Simulation summary

Calculations on one Co atom on free-standing monolayer 1T-HfS2 with one S vacancy in the upper face (where it lands from below) with r²SCAN+rVV10 (remark: this method missed its lab check) yield an out-of-plane position relative to the sheet center plane of -1.29 Å.

Calculations on Ta on Ir's site at the 1/2⟨110⟩ edge dislocation in Ir (space group Fm-3m) (Burgers vector 1/2⟨110⟩, line along ⟨112⟩, glide plane (111), one defect per 9.4 Å of line) with PBEsol yield a shortest bond length of Ta at the dislocation core of 2.59 Å, a q_Löwdin(Ta) at the dislocation core of 0.15 e, a distance of the lowest-energy site from the dislocation core centre of 1.8 Å and an excess Voronoi cell volume at its preferred segregation site in the solute-free core of 6.6 %.

With B3LYP-D4/C-PCM with no outer waters, we obtain for [Ta(CH4N2O)(OH)5] in water (octahedral, singlet, ligand bound by 1 carbonyl O; ligand, in any protonation state: urea) a bond length from Ta to the ligand's carbonyl O of 2.200 Å, a shortest Ta–O(hydroxide) distance of 1.948 Å and a longest Ta–O(hydroxo) distance of 2.021 Å.

Calculations on gaseous Mo(OH)2⁻ (anion of: dihydroxomolybdenum) with ωB97M-V//ωB97X-D3(BJ) yield a multiplicity of the most stable spin state of 4.

With RPBE on rescaled r²SCAN geometries, we obtain for a freestanding NW (wire axis ∥ [111], D = 0.96 nm) of cubic AlRh (space group No. 221) (modeled as a periodic Al14Rh14 cell of 28 atoms) a density of states at the Fermi level of 0.812 states/(eV atom).

Calculations on the aqueous conversion of [Al(H3SiO4)2(H2O)4]⁺ (octahedral, singlet, ligand bound by 2 O, protonated at O ×6) to [Al(H3SiO4)2(H2O)3]⁺ (trigonal bipyramidal, singlet, ligand bound by 2 O, protonated at O ×6) (balanced by liquid water; ligand, in any protonation state: silicate) with r²SCAN-D4/SMD//B3LYP-D4 with no outer waters (remark: not checked against measurements) yield a ΔG° at 25 °C of 9.2 kJ mol⁻¹.

With a mean-field microkinetic model on r²SCAN+rVV10//rev-vdW-DF2 (worse than guessing on published processes), we obtain for thermal ALD cycle Rh(CH2CHCH2)(CO)2/purge/NH3/purge/H2/purge for Rh growth on Rh(111) (doses: 10 Pa for 2 s then 100 Pa for 10 s then 100 Pa for 10 s, with 5 s purges) (remark: this model missed its lab check; the model has no sink for the precursor's carbon, so any that stays limits growth; the slab's lower magnetic state isn't used; self-limited growth) a net Rh growth per cycle at 200 °C of 4.2 atoms/nm².

With r²SCAN, we obtain for an In atom (bonded to 5 O at 2.08 to 2.20 Å) in a-InGaZnO4 (low density, 5.24 g/cc) (undefected host, quenched structure no. 8) (remark: such values missed their lab check, which had only other elements; a learned potential made the glass) a ¹¹⁵In NQCC (C_Q) of 155 MHz and a quadrupolar asymmetry parameter ηQ of 0.29.

With HSE06-D3//r²SCAN+rVV10, we obtain for CO adsorbed on bare wurtzite ZnO(10-10) (coverage 0.75 per nm², intact) an adsorption energy (negative if bound) of -0.55 eV.

With r²SCAN, we obtain for an O atom (bonded to 2 Ga and 1 Zn; 3.99 Å from the defect) at interstitial H (charge -1; as a hydroxyl; nearest metals Ga at 2.3 Å, Zn at 2.4 Å, Zn at 2.5 Å, Zn at 2.5 Å and In at 3.1 Å) in amorphous In-Ga-Zn-O (In:Ga:Zn = 1:1:2) (remark: such values missed their lab check; a learned potential made the glass; it may ionize in a larger cell; metals trap two of the electrons, and in HSE06 such forms are almost never as stable as charge +1) a ¹⁷O NMR quadrupolar coupling parameter C_Q of 3.81 MHz and a quadrupolar asymmetry parameter ηQ of 0.84.

Calculations on one Ta atom on free-standing monolayer 1H-MoS2 with Nb in place of one Mo with r²SCAN+rVV10 (remark: this method missed its lab check; a lower state that displaces an atom of the sheet isn't counted) yield a binding energy at the global-minimum site with respect to the free atom, positive if bound of 4.83 eV, a relative energy of the deepest site (zero: Ta atom in its bulk) of 3.48 eV and a most favorable site energy, adatom on the perfect sheet as reference of -1.71 eV.

With harmonic transition-state theory on r²SCAN+rVV10//rev-vdW-DF2, we obtain for the reaction CH3C(CH2)(CH3)N* → CH3C(CH3)N* + CH2* on W(110) (remark: the same calculation in rev-vdW-DF2 missed its lab check on barriers) a log10 k_fwd (s⁻¹) at 200 °C of 8.4, a log10 k_fwd (s⁻¹) at 300 °C of 9.3, a log10 k_fwd (s⁻¹) at 400 °C of 9.9 and a log10 of the backward rate constant in site⁻¹ s⁻¹ at 300 °C and unit coverages of 3.6.

With scalar-relativistic r²SCAN, we obtain for a single gas-phase pair of neutral Cr and Ag atoms (lowest electronic state found, classical scattering, repulsive part of the potential, vs. center-of-mass energy) (remark: not checked against measurements) a transport cross-section σtr at E = 100 eV of 4.09 Å², a transport cross-section σtr at E = 300 eV of 2.51 Å², a transport cross-section σtr at E = 1000 eV of 1.39 Å² and a transport cross-section σtr at E = 3000 eV of 0.733 Å².

Calculations on F replacing O in hexagonal GeO2 (charge 0, spin 1/2, about C1 symmetry, nucleus: F with 1 Ge at 1.74 Å, part of the defect, 2.49 Å from the atom with the most spin) with DD-PBE0 on HSE06 geometries (remark: this charge is never the stable one) yield an a_iso(¹⁹F) of 736 MHz, a ¹⁹F axial hyperfine parameter (A∥ − a_iso)/2 of 110 MHz and a Voronoi spin population of the atom of 0.102 electrons.

With ωB97X-D3(BJ), we obtain for gaseous RuCl2Br (name: bromodichlororuthenium) a Hirshfeld charge q(Ru) of 0.47 e, a Hirshfeld atomic charge of each Cl of -0.19 e, a Hirshfeld charge q(Br) of -0.08 e, a Hirshfeld atomic spin population of ruthenium of 2.33, a Hirshfeld spin on each Cl of 0.22 and a Hirshfeld atomic spin population of bromine of 0.22.

Calculations on a surface F atom (bonded to 2 Hf, and to Hf of the adsorbate; 0.7 Å below the adsorbate-free surface's top heavy atom) beside intact adsorbed HfCl4 on monoclinic HfO2 (-111) surface after fluorination (18.3 × 10¹⁴ F atoms/cm²) (0.76 nm⁻² coverage) with HSE06 ΔSCF on r²SCAN+rVV10 geometries (remark: its lab check passed, but had no case like this; the surface is metastable, as it has a lower form; partly dissociated, with a bond stretched by over 18%; a bond of the surface opens) yield a F 1s binding energy (referenced to the vacuum level of the adsorbate-free surface, calibrated to one measured line) of 692.68 eV.